Simulation summary

HSE06 ΔSCF on r²SCAN+rVV10 geometries gives a Si atom (in C3H9Si; bonded to 3 C, and to N of the surface) of the adsorbed product of the step N-H* + SiMe3(NMe2) → N-SiMe3* + HNMe2 on aminated (001) surface of monoclinic HfO2 with 3.8 bridging NH2 and 3.8 bridging OH groups per nm² (adsorbed at a surface density of 0.95 × 10¹⁴ per cm²) (remark: not checked against measurements; the surface is metastable, as it has a lower form; the product may have lower forms) a Si 2p3/2 core-level shift (CLS) referenced to Si with one N and 3 C neighbors in the free SiMe3(NMe2) molecule of -1.13 eV.
DFT-PBEsol predicts that monoclinic (P21/c) Hf0.5Zr0.5O2 with In on 18.8% of the cation sites and compensating vacancies on 4.69% of the O sites (stress-free, one quasi-random Hf13Zr13In6O61 cell) (remark: not checked against measurements; the polar phase is strongly distorted; a more distorted form of the stress-free polar phase is lower) has an E − E_Pca2_1 of -55.1 meV per formula unit.
DFT-r2SCAN gives an extra Cu atom in amorphous GeO2 (charge 0, mean over cells) (remark: a learned potential made the glass) a Bader net charge qB of Cu at the top of the migration barrier of 0.91 e, a total spin magnetic moment at the top of the migration barrier of 1 μB, a shortest interatomic distance to Cu at the migration transition state of 1.83 Å and a strain energy of the glass at the transition state of migration of 5.24 eV.
DFT-r2SCAN predicts that a Zn atom (bonded to 4 O; 3.49 Å from the defect) at an O vacancy holding two H (charge 0; as two H on metals; the missing O was bonded to 1 In, 1 Ga and 2 Zn; nearest metals Ga at 1.8 Å, Zn at 1.8 Å, Zn at 2.5 Å, In at 2.9 Å and Zn at 3.5 Å) in amorphous In-Ga-Zn oxide (In:Ga:Zn = 1:3:6) (remark: such values missed their lab check; a learned potential made the glass; includes a lasting rearrangement of the glass) has a C_Q(⁶⁷Zn) of -15.9 MHz and a η (EFG) of 0.68.
r²SCAN with semicore states gives a Zn atom (bonded to 4 O at 1.95 to 2.07 Å) in amorphous In-Ga-Zn-O (In:Ga:Zn = 3:1:2) (defect-free quenched configuration #7) (remark: such values missed their lab check; a learned potential made the glass) a C_Q(⁶⁷Zn) of -15.1 MHz.
DFT-r2SCAN gives an In atom (bonded to 6 O; 3.97 Å from the defect) at an O vacancy holding two H (charge +2; as one H on metal and a hydroxyl; the missing O was bonded to 3 Ga; nearest metals Ga at 1.8 Å, Ga at 2.4 Å, Ga at 2.8 Å, Ga at 2.9 Å and Ga at 3.1 Å) in amorphous In-Ga-Zn oxide (In:Ga:Zn = 1:4:1) (remark: such values missed their lab check, which had only other elements; a learned potential made the glass) a QCC C_Q for In-115 of 181 MHz and a η (EFG) of 0.50.
PBEsol ΔSCF on r²SCAN+rVV10 geometries gives an O atom (bonded to C and Al) of intact adsorbed Al(OiPr)3 on α-cristobalite SiO2 (101) with silanol number αOH = 4.9 nm⁻² (single silanols) (adsorbed at a surface density of 0.61 × 10¹⁴ per cm²) (remark: its lab check passed, but had no case like this) a binding energy Eb of the oxygen 1s level with respect to the vacuum level of the surface without adsorbates (calibrated to one measured line) of 536.38 eV and a ΔBE(O 1s) vs. the substrate peak of -1.56 eV.
LAK gives LuIrSn (space group P-62m) (r2SCAN-relaxed structure) a ballistic conductance per unit area across the (0001) plane of 0.613 ×10¹⁵ S/m², a ballistic conductance per unit area across the (10-10) plane of 0.324 ×10¹⁵ S/m², a ballistic conductance per unit area across the (11-20) plane of 0.322 ×10¹⁵ S/m² and a ballistic conductance per unit area across the (10-11) plane of 0.560 ×10¹⁵ S/m².
r²SCAN-D4//ωB97X-D3(BJ) gives gaseous NHSiMe3 (name: trimethylsilylaminyl radical) (remark: this method's mean absolute error is over its lab check's limit) an EA_ad of 1.65 eV.
DFT-r2SCAN predicts that ZrO2:C (12.5 cat%) in the monoclinic P21/c phase (σ = 0, single SQS configuration, Zr28C4O64) (remark: not checked against measurements) has an average ion-clamped dielectric constant ε∞ of 4.47.
DLPNO-CCSD(T)/CBS//B3LYP-D4 plus ωB97M-V/SMD solvation predicts that the H2O + SiH(OH)2(SiH3) reaction yielding SiH(OH)3 + SiH4 in water (1 mol dm⁻³ in pure water, undissociated forms, no explicit solvent) (remark: checked against only a few measurements) has a G(products) − G(reactants) at 25 °C of -127.7 kJ/mol.
ωB97M-V/SMD//B3LYP-D4 predicts that the second intermediate in the aqueous cleavage of the Si-Si bond of Si(GeH3)(SiH3)(OH)-SiH3 (a cluster model of SiGe) by HF2⁻ (3 further explicit waters, etchant at 1 mol/L, associative path; at this point: with the bond broken and a new group on the center) has an intrinsic atomic orbital (IAO) charge on the Si center of 1.13 e, an IAO-derived partial atomic charge on the Si being displaced of -0.23 e and a Wiberg bond index of the newly formed Si–F bond of 0.58.
DFT-r2SCAN predicts that the 96 O atoms in amorphous InGaZnO4 (cooled at 3 K/ps) (defect-free, quenched sample 2) (remark: not checked against measurements; a learned potential made the glass) has an initial-state O 1s BE shift vs. the overall O mean, averaged over the 6 atoms with 2 In and 2 Zn nearest neighbors of 0.01 eV, a site-averaged O 1s binding energy shift ΔEB neglecting final-state effects for the 3 atoms with a first coordination shell of 3 In, relative to the overall O average of -0.57 eV, an initial-state O 1s BE shift vs. the overall O mean, averaged over the 5 atoms with 3 In and 1 Ga nearest neighbors of 0.17 eV, an initial-state O 1s BE shift vs. the overall O mean, averaged over the 4 atoms with 3 In and 1 Zn nearest neighbors of 0.17 eV, an initial-state O 1s BE shift vs. the overall O mean, averaged over the 9 atoms with 1 In and 2 Ga nearest neighbors of -0.01 eV and a mean initial-state ΔEB(O 1s) of the 3 atoms bonded to 1 In, 2 Ga and 1 Zn (vs. mean of all O) of 0.19 eV.
HSE06 on r²SCAN geometries predicts that an O atom (bonded to 1 In, 1 Ga and 1 Zn; 2.84 Å from the defect) at interstitial H (charge -1; as H on metal; nearest metals Zn at 1.6 Å, Ga at 1.9 Å, Zn at 2.3 Å, Ga at 2.8 Å and Ga at 3.0 Å) in amorphous In-Ga-Zn-O (In:Ga:Zn = 2:3:1) (remark: such values missed their lab check; a learned potential made the glass; usually not the lowest form at this charge) has a ¹⁷O quadrupole coupling constant (C_Q) of 4.30 MHz.
optB88-vdW//r²SCAN+rVV10 predicts that the reaction Ru(acac)2(CO)2 → C12H13O6Ru* + H* (by C-H scission; Ru(acac)2(CO)2 = bis(acetylacetonato)dicarbonylruthenium) on clean Ru(0001) surface (surface cell area 1.57 nm²) (remark: r2SCAN+rVV10 missed its lab check on barriers) has a saddle-point energy relative to the isolated reactants of -2.57 eV.
RPBE ΔSCF on r²SCAN+rVV10 geometries gives a C atom (bonded to 2 C and N) of intact adsorbed aniline on bare CoSi2(111), ending in a Si-Co-Si trilayer (coverage 0.91 per nm²) (remark: not checked against measurements) a core-level C 1s binding-energy shift (relative to C bonded to N and 2 C in gaseous aniline, after adding the adsorbate-free surface's work function) of -0.44 eV.
r²SCAN on r²SCAN+rVV10 geometries predicts that the reaction Si-O + HF → Si-F + H-O of one molecule with one Si-O bond in OSG network (SiCOH) of composition Si27C18O45H54 with 1.5 silicon atoms per CH3 group (one site picked for a low-lying TS, d(Si–O) = 1.64 Å, ∠Si–O–Si = 127°, attacked Si bound to 3 O + 1 C, leaving O to 2 Si) (remark: the same calculation in r2SCAN+rVV10 missed its lab check on reaction energies; the glass is a bond-switching model) has an energy of reaction from the separated gas molecule and glass, negative when energetically favored of -0.50 eV.
ωB97M-V//r²SCAN+rVV10 gives the reaction O-H* + AlMe2(OiPr) → O-AlMe(OiPr)* + CH4 (AlMe2(OiPr) = isopropoxodimethylaluminium) on amorphous Al2O3 surface bearing 7.2 OH groups per nm² (surface cell area 1.11 nm²) (remark: r2SCAN+rVV10 missed its lab check on barriers; one patch of a glass that a learned potential made; the slab has a lower form) a saddle-point energy relative to the isolated reactants of -1.73 eV.
DFT-r2SCAN predicts that the Mo_Cu + N_i defect complex in copper (space group Fm-3m) (supercell of 108 sites, pair distance 4.10 Å, 1 shared host neighbour, N with 6 neighbouring Cu) has a shortest nitrogen-copper distance of 1.89 Å.
PBEsol + non-self-consistent spin-orbit coupling on rescaled r²SCAN geometries predicts that a free-standing (100) slab, 1.04 nm thick, of rhodium aluminide (space group Pm-3m) (7 atomic layers thick, Al-terminated top and bottom, current in the [010] direction at 300 K) (remark: not checked against measurements; the relaxation wasn't fully converged; functionals differ widely on its moments; run without spin, though it may be magnetic) has a ballistic Landauer conductance per width of 11.0 G₀/nm, a ballistic conductance normalised to cross-sectional area of 0.817 ×10¹⁵ S/m², a ballistic conductance per unit area normalised by its bulk value of 1.71 and a bulk-normalized conductivity (CRTA, same τ as bulk) of 0.949.
DFT (LDA) gives Dy-substituted polar orthorhombic ZrO2 with Dy on 6.25% of cation sites and 1.56% of the O sites vacant to compensate it (σ = 0, single SQS configuration, Zr30Dy2O63) (remark: not checked against measurements) a bulk modulus K (VRH) of 220 GPa and a Hill-averaged shear modulus of 100 GPa.
B2GP-PLYP-D3(BJ)//ωB97X-D3(BJ) gives Cl⁻ production by DEA to gas-phase GaHFCl with GaHF as the neutral fragment (remark: not checked against measurements) a thermochemical threshold at 0 K of 0.81 eV.
transition-state theory on rev-vdW-DF2//r²SCAN+rVV10 predicts that the reaction [C5H7O2]* + RuCpEt(CO)2 → [C5H7O2]Ru(C5H5)Et(CO)* + CO (RuCpEt(CO)2 = dicarbonyl(cyclopentadienyl)(ethyl)ruthenium) at a full inhibitor layer of acetylacetone (enol) (bound by Hacac + NH2* → C5H7O2* + NH3; 3.4 per nm²), less one molecule per cell, on amorphous Si3N4 with surface densities of 4.3 NH2 and 4.3 NH per nm² (1.16 nm² surface unit cell, gas-phase pressure of 10 Pa) (remark: not checked against measurements; an unconfirmed saddle; its edge-sharing tetrahedra may be unusually reactive; one patch of a glass that a learned potential made; the separated products may be too high; the slab has a lower form; with estimated vibrations) has a log10(r_net / s⁻¹) per site at 150 °C, competing reactions neglected of -22.2, a log10(r_net / s⁻¹) per site at 250 °C, competing reactions neglected of -18.5 and a log10(r_net / s⁻¹) per site at 350 °C, competing reactions neglected of -15.9.
DFT-HSE06 gives a Cu_{i} center in zinc-blende boron phosphide (charge state +1) a shortest Cu–B distance around Cu (×4) of 2.05 Å, a spring constant along the Cu–B axis for each of the 4 nearest B atoms of 6.7 eV/Å², a shortest Cu–P distance around Cu (×6) of 2.35 Å and a spring constant along the Cu–P axis for each of the 6 nearest P atoms of 4.4 eV/Å².
binary-encounter-Bethe (BEB) theory on Hartree-Fock orbitals with an ωB97M-V threshold predicts that gaseous HfOBr2 (name: dibromooxohafnium) (remark: not checked against measurements; Hartree-Fock's electronic state may differ from DFT's) has a peak total electron-impact ionisation cross-section of 12.6 Å² and an electron energy at the ionization cross section maximum of 70 eV.
DFT-PBEsol predicts that random vacancies on the Zr sublattice of zirconium disilicide (space group Cmcm) (18% of Zr sites, equivalent to 5.9 per 100 total lattice sites) has an rms displacement u_rms of atoms from their lattice sites of 0.17 Å and a largest principal strain against the perfect crystal at equal volume (in any cell, uncertain by up to 2 points) of 1.1 %.
r²SCAN+rVV10 predicts that a shorted capacitor of wurtzite Al0.67Sc0.33N (0001) between Pt(111) electrodes (8 cation planes thick, ordered alloy with zigzag chains of the rarer cation, fcc Pt strained to fit the film, abrupt single-domain model, with 2/3 N added for each outermost cation at its top interface, polarized toward the top interface) (remark: not checked against measurements) has an out-of-plane polarization at the film center normalized to the bulk value of 101 %.
ωB97M-V/SMD//B3LYP-D4 with no outer waters gives the [Ta(H3SiO4)2(OH)3(H2O)] species in an aqueous medium (distorted octahedral, singlet, ligand bound by 2 O, protonated at O ×6; ligand, in any protonation state: silicate) a highest occupied MO energy of -11.132 eV, a lowest unoccupied MO energy (orbital may be spatially diffuse) of 0.487 eV, a continuum solvation energy of -192.5 kJ/mol and a net dipole moment of 13.31 D.
transition-state theory on HSE06-D3(BJ)//r²SCAN+rVV10 gives the reaction Ru(tmm)(CO)3 → Ru(tmm)(CO)2* + CO (Ru(tmm)(CO)3 = tricarbonyl(trimethylenemethane)ruthenium) at a full inhibitor layer of butylphosphonic acid (bound by BuPO3H2 + OH* → PC4H10O3* + H2O; 4.5 per nm²), less one molecule per cell, on hydroxylated monoclinic ZrO2 (-111) surface with a bridging OH density of 4.5 nm⁻² (1.33 nm² surface unit cell, gas-phase pressure of 10 Pa) (remark: not checked against measurements; a surface atom is drawn up, over an unknown barrier; from a constrained structure, not a true saddle; the reference layer relaxed to a lower form; with estimated vibrations) a base-10 logarithm of the unimolecular rate constant from the adsorbed state in s⁻¹ at 250 °C of -48.8.
HSE06 ΔSCF predicts that an N atom (bonded to 1 H at 1.02 Å and 3 Ga at 1.93 Å; 0.9 Å into the Al0.25Ga0.75N from the interface at the N face (000-1) of Al0.25Ga0.75N) in a stack of polar-oriented Al0.25Ga0.75N with SiO2 overlayers (remark: atoms' shifts narrowly missed their lab check; one small model of the interface) has a ΔEB(N 1s) referenced to the average line position inside the Al0.25Ga0.75N of 0.77 eV.
CCSD(T)//ωB97X-D3(BJ) predicts that gaseous SeF6 (name: selenium hexafluoride) has an EA_ad of 2.81 eV.
HSE06 on r²SCAN geometries gives an O atom (bonded to 3 Ga; 3.64 Å from the defect) at interstitial H (charge -1; as H on metal; nearest metals Ga at 1.7 Å, Ga at 2.0 Å, Ga at 2.5 Å, Zn at 2.9 Å and Ga at 3.1 Å) in amorphous gallium-zinc oxide (5:1 Ga:Zn) (remark: such values missed their lab check; a learned potential made the glass; usually not the lowest form at this charge) a ¹⁷O quadrupole coupling constant (C_Q) of 4.80 MHz.